Simulation summary

| compound | space group | functional | result |
|---|---|---|---|
| FeGaI₆ | Cm | MACE-MPA-0+D3(BJ) (machine-learned potential) | E_f -0.7 eV atom⁻¹ |
| RbNa2Ag3P2 | R-3m | PET-OMAD-S (machine-learned potential) | G_Hill 15.49 GPa; VRH-averaged elastic modulus E 40.18 GPa; elastic stiffness constant C11 51.58 GPa; elastic stiffness constant C12 24.70 GPa; elastic stiffness constant C13 22.25 GPa; elastic stiffness constant C33 55.64 GPa |